Simulation summary

Within BEEF-vdW on rev-vdW-DF2 geometries, an ordered monolayer of the phosphonic acid C12H11O3P (R-PO(OH)2 → RPO3H* + ½ H2, R = biphenyl-4-yl) on (100) face of bare copper (3.94 molecules per nm², 2 per cell) (remark: not checked against measurements) is found to have an energy change per molecule on reaction of the gas with the uncoated surface (negative if energy is released) of -1.86 eV and a Φ_bare of 4.74 eV.